{"compound": "dissociative electron attachment to gas-phase BBr3(THF) yielding Br and BBr2(THF)⁻ as a loosely bound ion–neutral complex", "system": "thf: tetrahydrofuran", "method": "CCSD(T)//ωB97X-D3(BJ)", "remark": "not checked against measurements", "thermochemical threshold energy at 0 K [eV]": 3.02}
{"compound": "the gas-phase dissociative ionization e⁻ + WClBr4 → WBr4⁺ + Cl + 2 e⁻", "method": "CCSD(T)//ωB97X-D3(BJ)", "remark": "not checked against measurements; some of this molecule's thresholds have a large triples correction", "thermochemical threshold energy at 0 K [eV]": 10.44}
{"compound": "gas-phase dissociative electron attachment e⁻ + Mo(C2Me2)(CO)5 → Mo(C2Me2)(CO)4⁻ + CO", "system": "C2Me2: 2-butyne", "method": "PBE0-D3(BJ)//ωB97X-D3(BJ)", "remark": "not checked against measurements", "thermochemical threshold energy at 0 K [eV]": 0.07}
{"compound": "the gas-phase dissociative ionization e⁻ + LaH(OEt)2 → La(OEt)2⁺ + H + 2 e⁻", "method": "ωB97M-V//ωB97X-D3(BJ)", "remark": "not checked against measurements", "thermochemical threshold energy at 0 K [eV]": 7.56}
{"compound": "polar dissociation of an isolated Cr(C6H6)(CO)3 molecule to Cr(CO)3⁻ and C6H6⁺ by electron impact", "method": "PBE0-D3(BJ)//ωB97X-D3(BJ)", "remark": "not checked against measurements; the double hybrid and the other functionals disagree; a ground state's spin is unsure", "thermochemical threshold energy at 0 K [eV]": 10.34}
{"compound": "gas-phase Ni(CO)3⁺ production via e⁻ + Ni(CO)3(OH2) → Ni(CO)3⁺ + H2O + 2e⁻", "method": "CCSD(T)//ωB97X-D3(BJ)", "remark": "not checked against measurements; some of this molecule's thresholds have a large triples correction", "thermochemical threshold energy at 0 K [eV]": 8.53}
{"compound": "the gas-phase ion-pair formation e⁻ + Sn(tBu)(NMe2) → Sn(tBu)⁻ + NMe2⁺ (rearranged) + e⁻", "method": "B2GP-PLYP-D3(BJ)//ωB97X-D3(BJ)", "remark": "not checked against measurements", "thermochemical threshold energy at 0 K [eV]": 7.43}
{"compound": "gas-phase dissociative ionization e⁻ + VH(NHMe)3 → V(NHMe)3⁺ + H + 2 e⁻", "method": "CCSD(T)//ωB97X-D3(BJ)", "remark": "not checked against measurements; some of this molecule's thresholds have a large triples correction", "thermochemical threshold energy at 0 K [eV]": 8.61}
{"compound": "gas-phase dissociative ionization e⁻ + GaCl2(iPr-amd) → GaCl(iPr-amd)⁺ + Cl + 2 e⁻", "system": "iPr-amd: N,N'-diisopropylacetamidinato", "method": "ωB97M-V//ωB97X-D3(BJ)", "remark": "not checked against measurements", "thermochemical threshold energy at 0 K [eV]": 10.42}
{"compound": "the gas-phase ion-pair formation e⁻ + NbF3Cl2 → NbF2Cl2⁺ + F⁻ + e⁻", "method": "CCSD(T)//ωB97X-D3(BJ)", "remark": "not checked against measurements", "thermochemical threshold energy at 0 K [eV]": 9.57}
{"compound": "gas-phase reaction e + BCl2(NC4H8) → BCl2 + NC4H8⁺ + 2e with rearrangement of the cation", "system": "ligand: pyrrolidino", "method": "ωB97M-V//ωB97X-D3(BJ)", "remark": "not checked against measurements", "thermochemical threshold energy at 0 K [eV]": 10.66}
{"compound": "the gas-phase dissociative electron attachment e⁻ + BMe2(NC4H8) → BMe2⁻ + NC4H8", "system": "ligand: pyrrolidino", "method": "r2SCAN-D4//ωB97X-D3(BJ)", "remark": "not checked against measurements", "thermochemical threshold energy at 0 K [eV]": 5.06}
{"compound": "the gas-phase ion-pair formation e⁻ + WCl5(py) → WCl5⁻ + pyridine⁺ + e⁻", "system": "py: pyridine", "method": "PBE0-D3(BJ)//ωB97X-D3(BJ)", "remark": "not checked against measurements", "thermochemical threshold energy at 0 K [eV]": 6.95}
{"compound": "gas-phase dissociative ionization e⁻ + Hf(NMe2)3(OEt) → Hf(NMe2)2(OEt) + NMe2⁺ (rearranged) + 2 e⁻", "method": "B2GP-PLYP-D3(BJ)//ωB97X-D3(BJ)", "remark": "not checked against measurements", "thermochemical threshold energy at 0 K [eV]": 9.88}
{"compound": "the gas-phase dissociative ionization e⁻ + Mo(EtCp) → Mo + EtCp⁺ + 2 e⁻", "method": "CCSD(T)//ωB97X-D3(BJ)", "remark": "not checked against measurements; a ground state's spin is unsure", "thermochemical threshold energy at 0 K [eV]": 10.31}
{"compound": "gas-phase ion-pair formation e⁻ + B(CH2tBu)Cl2 → BCl2⁻ + CH2tBu⁺ (rearranged) + e⁻", "method": "CCSD(T)//ωB97X-D3(BJ)", "remark": "not checked against measurements", "thermochemical threshold energy at 0 K [eV]": 9.57}